With r2SCAN+SOC, we obtain for the Ag3Te2(001) surface [P-421m] (slab thickness = 10.2 Å) a density of states N(E) averaged over approximately E_F ± 0.2 eV of 0.591 states/eV per atom.

With PBEsol, we obtain for Li3SmBi2 [P-3m1] a near-E_F spin polarization of 86.34 % and a largest on-site spin moment of 5.571 Bohr magnetons.

With PBEsol, we obtain for the Pd5Se4(100) surface [P21/c] (slab thickness = 12.9 Å) a surface energy per unit area of 1.03 J/m2.

With HLE16, we obtain for the (100) surface of GaAl2P2Sb [I-4m2] (10.0 Å film) an electron affinity of 4.85 eV.

With PBEsol, we obtain for the TaAs(10-10) surface [P63/mmc] (slab thickness = 17.3 Å) a density of states N(E) averaged over approximately E_F ± 0.2 eV of 0.529 states/eV per atom.

Calculations on SrTl2SnCl6 [R3] with LDA yield a calculated largest gap near E_F of 3.244 eV and a calculated highest occupied to lowest unoccupied eigenvalue gap of 3.244 eV.

Calculations on a film with its surfaces parallel to the (10-10) planes of Fe3Al (~9 Å thick ({10-10} of the parent hexagonal lattice)) with r²SCAN yield a net spin moment of 1.84 μ_B/atom.

Calculations on Y2Pt4InAl [P-3m1] with PBEsol (remark: without LO-TO splitting) yield an ω_max(Γ) of 263 cm^-1.

Calculations on AlB2-type NbB2 [P6/mmm] with r²SCAN yield a cell parameter a of 3.102 Å and a lattice parameter c of 3.323 Å. Experimentally, it has a = 3.102, c = 3.285 Å (hexagonal).

With r2SCAN+rVV10, we obtain for a neutral missing Mo atom (site 3 of 3) in Mo3VSe8 [Pmm2] (calculated in a cell of 24 atoms) an average outward displacement of the defect's nearest neighbors of -0.018 Å and a maximum host-atom displacement of 0.027 Å.

Calculations on the (10-11) surface of MgZr2 [C2/m] (5.5 Å film) with MGGAC yield a density of states N(E) averaged over approximately E_F ± 0.2 eV of 0.791 states/eV per atom.

With r²SCAN, we obtain for MgZr3N [Pm-3m] a cell parameter a of 4.519 Å.